Computed values

formula; case; theory; remark; log10 of the ratio of the uptake rate on Cu(111) to that on SiOCH at 150 °C; log10 of the ratio of the uptake rate on Cu(111) to that on SiOCH at 250 °C
bare Cu(111) against SiOCH (modelled by methylated amorphous SiO2 with 2.8 Si-CH3 and 1.4 OH per nm²); "initial uptake of bis(cyclopentadienyl)cobalt after the inhibitor butanethiol (100 Pa; a full layer wherever it stays), P_prec = 10 Pa"; transition-state theory on rev-vdW-DF2//r2SCAN+rVV10 (no better than guessing on published processes); "this method missed its lab check on sticking probabilities; first steps on ideal surfaces, not a film's selectivity; one patch of a glass that a learned potential made; the slab may have a lower form; this approach missed its lab check on selectivity; uptake on Cu(111) is rough"; -24.3; -20.5